First-principles data

crystal; symmetry; theory; C_abs/V of a small sphere in water (400–700 nm) [μm²/μm³]; C_abs/V of a small sphere in water (700–1350 nm) [μm²/μm³]
BiTb; Fm-3m; r2SCAN+rVV10; 12; 4.7
RhRuScSi; F-43m; DFT-r2SCAN; 11; 3.5
InAg2Mg2; C2/c; DFT-r2SCAN; 9.0; 4.0
Al3Ag5; Pmm2; DFT-r2SCAN; 14; 2.4
ZnIrAc; P63/mmc; DFT-r2SCAN; 14; 5.5
SnTeSe; Pnma; r2SCAN+rVV10; 14; 4.3
Mg6InSn; P4/mmm; DFT-r2SCAN; 8.0; 3.0
Pt4Rh4Cr; I4/mmm; DFT-r2SCAN; 8.6; 2.2
Pt3ScSr2As4; P-4m2; DFT-r2SCAN; 15; 9.7
Pt7Ir; Fm-3m; DFT-r2SCAN; 9.9; 1.8
AgSe4; P21/c; r2SCAN+rVV10; 39; 6.1
GaBa5Br5; C2/m; r2SCAN+rVV10; 18; 12